DFT results

Task: estimate the DFT (r2SCAN) result for Zr2Re7N14 (space group #20).
Answer: formation energy from the elements -0.49 eV per atom

Task: estimate the DFT (r2SCAN) result for Zr2Ti3N6 (space group C2/m).
Answer: formation energy from the elements -1.79 eV per atom

Task: estimate the DFT (r2SCAN) result for MgIn2Al6As8Te (space group #36).
Answer: formation energy from the elements -0.59 eV per atom

Task: estimate the r2SCAN+U result for FeAl10Mo9O30 (space group #1).
Answer: formation energy from the elements -2.56 eV per atom

Q: What does DFT (r2SCAN) give for NaYC (space group #139)?
A: The formation energy from the elements is 0.17 eV per atom.

Task: estimate the r2SCAN+rVV10 result for SrLa2O4 (space group #166).
Answer: formation energy from the elements -3.52 eV per atom

Q: What does DFT (r2SCAN) give for Cu3In3SnBi2 (space group #156)?
A: The formation energy from the elements is 0.03 eV per atom.

Task: estimate the DFT (r2SCAN) result for Al2O3 (space group #148).
Answer: formation energy from the elements -3.12 eV per atom
Experiment gives Al2O3 (corundum, R-3c) a formation enthalpy of -1675.7 kJ/mol (single crystal, 298.15 K, combustion calorimetry).

Q: What does r2SCAN+rVV10 give for NaAlSe2 (space group #140)?
A: The formation energy from the elements is -1.20 eV per atom.

Task: estimate the DFT (r2SCAN) result for Mo2AlSi (space group #63).
Answer: formation energy from the elements -0.15 eV per atom

Q: What does DFT (r2SCAN) give for CaNi6InN2 (space group Fm-3m)?
A: The formation energy from the elements is -0.12 eV per atom.

Task: estimate the hybrid DFT (HSE06) result for Mg3HfSn4I18 (space group #5).
Answer: formation energy from the elements -0.85 eV per atom